With LAK with a full core hole on r2SCAN geometries, we obtain for an O atom (neighbours Ga at 1.93 Å (which has 4 O), Zn at 2.01 Å (5 O), Zn at 2.06 Å (4 O), In at 2.23 Å (6 O); 3.59 Å from the defect) at an O vacancy (charge +2; the missing O was bonded to 1 In and 3 Zn; nearest metals Zn at 2.0 Å, In at 2.2 Å, Zn at 2.4 Å, Zn at 2.7 Å and Zn at 3.3 Å) in glassy InGaZnO4 (remark: such values missed their lab check; a learned potential made the glass; includes a lasting rearrangement of the glass) an O K-edge XANES onset shift (same atom, with defect minus without) of -0.04 eV and an O K-edge XAS spectral centroid relative to that of the same atom in the absence of the defect of -0.05 eV.